DFT results

At the LAK on r2SCAN geometries level, a metal with a share of the trapped electrons at an O vacancy (charge 0) in a-InZnO (In:Zn = 2:1) (remark: such values missed their lab check, which had only other elements; a learned potential made the glass; some sites may ionize in a larger cell; some sites aren't minima in HSE06; some sites include a lasting rearrangement of the glass) shows a size of the quadrupole coupling C_Q of ¹¹⁵In (mean over 34 sites where that is In) of 223 MHz, a size of the quadrupole coupling C_Q of ¹¹⁵In (lowest of 34 sites where that is In) of 107 MHz, a size of the quadrupole coupling C_Q of ¹¹⁵In (highest of 34 sites where that is In) of 435 MHz, a scatter (1σ) of the size of the quadrupole coupling C_Q of ¹¹⁵In (over 34 sites where that is In) of 78 MHz, a size of the quadrupole coupling C_Q of ¹¹⁵In (mean over the 9 sites where it's bonded to 3 O) of 260 MHz and a size of the quadrupole coupling C_Q of ¹¹⁵In (mean over the 22 sites where it's bonded to 4 O) of 221 MHz.
According to LAK on r2SCAN geometries, a Zn atom (bonded to 4 O; 3.69 Å from the defect) (the lower in coupling of 2 such) at an O vacancy holding one H (charge -1; as H on metal; the missing O was bonded to 2 In and 2 Zn; nearest metals Zn at 1.8 Å, Zn at 2.0 Å, In at 2.3 Å, In at 2.7 Å and Zn at 3.4 Å) in a-InZnO (In:Zn = 1:5) (remark: such values missed their lab check; a learned potential made the glass; it may ionize in a larger cell; metals trap two of the electrons, and in HSE06 such forms are almost never as stable as charge +1) has a quadrupole coupling C_Q of ⁶⁷Zn of 15.6 MHz.
At the r2SCAN+rVV10 level, an α-In2Se3-type monolayer of In2SSe2 (Se-In-S-In-Se from the bottom) (uniform polarization reversal at fixed lattice, starting with the fourfold metal below and sixfold above, s is the path length over all atoms) (remark: not checked against measurements) shows an energy relative to the start at s = 0.3 Å of 4.9 meV per 5-atom cell, an energy relative to the start at s = 0.6 Å of 16.9 meV per 5-atom cell, an energy relative to the start at s = 0.9 Å of 32.2 meV per 5-atom cell, an energy relative to the start at s = 1.21 Å of 44.8 meV per 5-atom cell, an energy relative to the start at s = 1.52 Å of 52.8 meV per 5-atom cell and an energy relative to the start at s = 1.86 Å of 54.0 meV per 5-atom cell.
At the rev-vdW-DF2 level, the band of the symmetric Si-C stretch of CH3 bonded to Si (mixed with the symmetric Si-O stretch of O bonded to two Si; one mode per cell) at the reacting site before the step O-SiMe3* + Al2Me6 → O-Al2Me5* + SiMe4 (earlier: SiMe3(NMe2) binds at O-H and loses NMe2 as HNMe2) on Q³ α-cristobalite SiO2(101) surface (4.9 SiOH nm⁻²) (cell area 1.6 nm²) (remark: not checked against measurements; less sure, as it couples to atoms that were held) shows an infrared intensity (per cell, field normal to the surface) of 5.8 km/mol.